Calculated properties

tetragonal Fe₄NiPt₄ [#139] by DFT-r2SCAN -> resistivity times mean free path along worst axis 12.5 ×10⁻¹⁶ Ω m², spin polarisation of current 79 %
Li5BrCl4 [C2/m] by DFT-r2SCAN -> energy of formation -2.0 eV/atom
trigonal KCoNpCl₆ [#149] by r²SCAN+U+rVV10 -> sizes of spin moments (with spin-orbit coupling, Co) 2.67 μB, sizes of spin moments (with spin-orbit coupling, Np) 3.55 μB
monoclinic BaCaPtO₃ [#12] by DFT-r2SCAN -> elastic constant (C44) 30.4 GPa, elastic constant (C55) 47.9 GPa, elastic constant (C66) 51.6 GPa, elastic constant (C15) 27.5 GPa, elastic constant (C25) 2.1 GPa, elastic constant (C35) 1.6 GPa
Ba5B4TeO14 [P4/mnc] by r²SCAN with spin–orbit coupling -> valence spin splitting 0.00 meV, valence spin splitting coefficient α 0.00 eV Å, conduction spin splitting 0.00 meV, conduction spin splitting coefficient α 0.00 eV Å
V2WO6 [P42/mnm] by r²SCAN+U -> gap slope with pressure -10.7 meV/GPa, calculated gap slope with log volume 2.44 eV, calculated least direct gap slope with log volume 2.44 eV, log moment slope with log volume 0.29, hydrostatic bulk modulus 227 GPa
triclinic Na₂AgNiBr₆ [#1] by DFT-HSE06 -> calculated least direct gap 0.85 eV
Ba2ZnSi2O7 [C2/c] by DFT-HSE06 -> calculated band gap 5.9 eV
Ac2MnN4 [P21/m] by DFT-r2SCAN -> mean Bader charge (Mn) 1.52 e, mean Bader charge (Ac) 2.09 e, mean Bader charge (N) -1.42 e
tetragonal Ca₂PdH₆ [#139] by DFT-r2SCAN -> unscreened plasma energy of free electrons 4.55 eV, least unscreened plasma energy over polarisations 0.73 eV, lowest plasmon 2.77 eV, width of clear window above plasmon 0.43 eV, plasmonic quality −ε1/ε2 at 633 nm 1.4, sunlight absorbed by an opaque piece 43 %
orthorhombic La₂MgGa [#63] by DFT-r2SCAN -> interband ε2 (0.5 eV) 40, interband ε2 (0.75 eV) 46, interband ε2 (1 eV) 49, interband ε2 (1.25 eV) 37, interband ε2 (1.5 eV) 27, interband ε2 (2 eV) 25
orthorhombic Ba₂Au₃Ge₅ [#72] by DFT-r2SCAN -> plasma frequency 3.54 eV, rms Fermi velocity 5.91 ×10⁵ m/s, resistivity times mean free path 25.7 ×10⁻¹⁶ Ω m², lowest plasma frequency 2.60 eV, highest plasma frequency 3.99 eV, resistivity times mean free path along best axis 19.8 ×10⁻¹⁶ Ω m²
Sr3Pt7Au2 [R-3m] by DFT-r2SCAN -> mean Bader basin volume (Sr) 16.9 Å³, mean Bader basin volume (Pt) 21.0 Å³, mean Bader basin volume (Au) 19.8 Å³
D022 VPd₃ [#139] by DFT-r2SCAN -> elastic constant (C11) 239 GPa, elastic constant (C12) 166 GPa, elastic constant (C13) 153 GPa, elastic constant (C33) 249 GPa, elastic constant (C44) 110 GPa, elastic constant (C66) 123 GPa
hydrogen bromide phase III [#36] by r²SCAN+rVV10 -> calculated band gap 5.2 eV
triclinic NiVF₆ [#2] by r²SCAN+U -> elastic constant (C11) 65.9 GPa, elastic constant (C12) -12.4 GPa, elastic constant (C13) 27.6 GPa, elastic constant (C22) 66.2 GPa, elastic constant (C23) 29.0 GPa, elastic constant (C33) 106 GPa